First-principles data

the reaction Al(C2H5)2* + Ti(CH3)Cl3* → Al(C2H5)2Cl* + Ti(CH3)Cl2* on Al-terminated Al3Ti(110) / rev-vdW-DF2 (remark: further bonds break past the saddle) / Ti-Cl distance in the transition state (breaking bond): 3.45 Å / Al-Cl distance in the transition state (forming bond): 2.57 Å / magnitude of the transition state's imaginary frequency (rigid slab): 76 cm-1 / net Bader charge on the adsorbate in the transition state: -1.76 e / zero-point correction to the forward barrier: -0.02 eV